Computed values

At the r²SCAN+rVV10 level, SrV2O5 (space group Pmmn) shows a calculated energy band gap of 1.12 eV.

According to HSE06 hybrid DFT, AgCuZnSiTe4 (space group Pc) has a calculated energy band gap of 1.74 eV.

At the GW (G0W0@r²SCAN) level, Cd2GeS4 (space group I-42m) (start: r²SCAN) shows a calculated energy band gap of 3.40 eV.

According to r²SCAN+rVV10, ScSn3 (space group Pm-3m) has a calculated energy band gap of 0.00 eV.